Simulation summary

Task: estimate the PBEsol ΔSCF on r2SCAN geometries result for the H_i–As_Ga center in zinc-blende gallium arsenide (charge +1, atom: As with 4 As at 2.48 to 3.05 Å, part of the defect) (remark: such values missed their lab check; one k-point can split like atoms by about 0.3 eV).
Answer: core-level As 3d binding-energy shift (relative to the perfect crystal) 1.18 eV

Task: estimate the PBEsol ΔSCF on HSE06 geometries result for an As atom (bonded to 1 H at 1.52 Å, 1 Ga at 2.49 Å, 1 Al at 2.57 Å and 1 In at 2.79 Å; 1.0 Å into the In0.5Ga0.5As from the interface) in a stack of Al2O3/As-terminated In0.5Ga0.5As(001) (remark: atoms' shifts narrowly missed their lab check; one small model of the interface; the alloy is an ordered stand-in).
Answer: core-level As 3d binding-energy shift (relative to the mean line inside the In0.5Ga0.5As) 0.62 eV, initial-state part of the As 3d shift (relative to the mean line inside the In0.5Ga0.5As) 0.30 eV and final-state (screening) part of the As 3d shift (relative to the mean line inside the In0.5Ga0.5As) 0.32 eV

Q: What does PBEsol ΔSCF on r2SCAN geometries give for the V_Si–As_Si center in alpha-quartz silica (charge -3, atom: As with 4 O at 1.61 to 1.75 Å, part of the defect) (remark: such values missed their lab check; an unsure alignment; less sure, as charge may have moved towards the hole)?
A: The core-level As 3d binding-energy shift (relative to As on Si's site at charge +1) is -4.25 eV.